Computed values

| Formula | Space group | Case | Functional | Remark | Calculated band gap [eV] |
|---|---|---|---|---|---|
| Zr2TaS5Te | No. 8 | +1% biaxial strain in the (001) plane | HSE06+D3(BJ) | - | 0.0 |
| Zn3Hg2S4Te | Imm2 | - | r2SCAN | - | 0.2 |
| Ag12Al5Zn | No. 189 | - | HSE06 | - | 0.0 |
| Mo2Ta2S5Te3 | No. 156 | - | HSE06 | - | 0.0 |
| Pd2Pt2Al | No. 139 | +3% uniaxial strain along [100], other dimensions held | LDA | - | 0.0 |
| ordered In0.875Al0.125Sb | No. 38 | -2% uniaxial strain along [010] | r2SCAN0 | - | 1.5 |
| GdPd2Ga3 | P6/mmm | on the lattice of GdPd2Al3 | r2SCAN | - | 0.0 |
| TaFePt2 | No. 139 | spins 120° spiral | LDA | - | 0.0 |
| ScBi3Al2O9 | C2/m | - | HSE06 | - | 2.7 |
| Ti3Bi2Sb | No. 63 | - | r2SCAN | - | 0.0 |
| SrCdW2O8 | No. 82 | - | HSE06 | - | 4.6 |
| Ti5Ir | No. 123 | - | vdW-DF | - | 0.0 |
| MgBAsO5 | No. 152 | - | HSE06 | - | 4.7 |
| ytterbium oxide chloride | No. 166 | - | HSE06+D3 | 4f levels left out | 6.1 |
| SrMgSn2O6 | No. 146 | - | DD-RSH-CAM | - | 5.5 |
| Cs2InBiBr6 | No. 225 | - | evGW0@PBEsol | - | 1.6 |